compound  symmetry  method  formation energy per atom [eV atom⁻¹]
BaTm2CuO5  Pnma  r2SCAN+U  -3.1
K3Ag3Sb2  R-3m  r2SCAN+rVV10  -0.4
CaLa2MgCo  P4/mmm  r2SCAN  0.0
K2CdNpSe4  P2/m  r2SCAN+rVV10  -1.4
Y3ScSi2  Immm  r2SCAN  -0.7
Ni4Pt3  I4/mmm  r2SCAN  -0.1
ScB4  P4/mbm  r2SCAN  -0.5
TaW2Mo3  P4/mmm  r2SCAN  -0.1
Mg3CoRh2Sn3  P-62m  r2SCAN  -0.3
Y3ZnN  Pm-3m  r2SCAN  -0.9
NiPd5Zn2  Pbam  r2SCAN  -0.3
NaCa2ReN4  Pmn2_1  r2SCAN  -0.9
Hg2TcF6  P-1  r2SCAN  -2.0
Cs5InCl6  C2/m  r2SCAN+rVV10  -2.1
sumanene  R3c  r2SCAN+rVV10  0.1
BaAcAlSe4  P2_1/m  r2SCAN+rVV10  -2.0